* β-Si₃N₄, antisite Si on the N sublattice, charge +2, spin 1/2, on the N site with 3 Si at a mean 1.73 Å, about C1 symmetry, nucleus: Si with 3 N at 1.68 to 1.70 Å and 1 Si at 2.33 Å, 2.33 Å from the atom with the most spin: PBEsol on HSE06 geometries (remark: the isotropic part lacks core polarization) ²⁹Si a_iso -73.2 MHz, anisotropic ²⁹Si hyperfine constant b (A∥ = a + 2b) -15.9 MHz
* diamond cubic Si, vanadium interstitial, charge +2, spin 3/2, about Td symmetry, nucleus: Si with 4 Si at 2.35 to 2.36 Å, 4.53 Å from the atom with the most spin, mean of 12 alike: PBEsol on HSE06 geometries (remark: the isotropic part lacks core polarization) ²⁹Si a_iso -1.40 MHz, anisotropic ²⁹Si hyperfine constant b (A∥ = a + 2b) 0.16 MHz
* 4H-SiC, B replacing C, 4H polytype, charge 0, spin 1/2, on the quasi-cubic site of C, about C1 symmetry, nucleus: Si with 4 C at 1.88 to 1.90 Å, 4.77 Å from the atom with the most spin, mean of 2 alike: r2SCAN on HSE06 geometries (remark: rough, as it's sensitive to the k-mesh; the isotropic part lacks core polarization) ²⁹Si a_iso 5.17 MHz, anisotropic ²⁹Si hyperfine constant b (A∥ = a + 2b) -3.13 MHz
* sapphire (Al₂O₃), Si–vacancy defect pair (Si_Al–Va_O), charge -2, spin 1/2, about C1 symmetry, nucleus: Si with 1 O at 1.90 Å, part of the defect and with the most spin: PBEsol on HSE06 geometries (remark: the isotropic part lacks core polarization) ²⁹Si a_iso -705 MHz, anisotropic ²⁹Si hyperfine constant b (A∥ = a + 2b) -69.6 MHz
* zircon-type HfSiO₄, antisite Si on the Hf sublattice, charge -1, spin 1/2, about C1 symmetry, nucleus: Si with 3 O at 1.74 to 1.78 Å, part of the defect and with the most spin: HSE06 hybrid DFT (remark: the isotropic part lacks core polarization) ²⁹Si a_iso -2627 MHz, anisotropic ²⁹Si hyperfine constant b (A∥ = a + 2b) -48.8 MHz
* alpha-quartz SiO₂ in P3₂21, C replacing O, charge 0, spin 1, about C1 symmetry, nucleus: Si with 3 O at 1.61 to 1.62 Å and 1 C at 1.79 Å, 1.79 Å from the atom with the most spin, the higher in isotropic coupling's size of 2 such: PBEsol on HSE06 geometries (remark: the isotropic part lacks core polarization) ²⁹Si a_iso 26.4 MHz, anisotropic ²⁹Si hyperfine constant b (A∥ = a + 2b) 1.64 MHz
* zinc-blende SiGe in F4̄3m, Cu replacing Si, an ordered alloy, charge -2, spin 1/2, about Cs symmetry, nucleus: Si with 4 Ge at 2.41 Å, 5.88 Å from the atom with the most spin, mean of 2 alike: r2SCAN on HSE06 geometries (remark: the isotropic part lacks core polarization) ²⁹Si a_iso -31.2 MHz, anisotropic ²⁹Si hyperfine constant b (A∥ = a + 2b) -4.42 MHz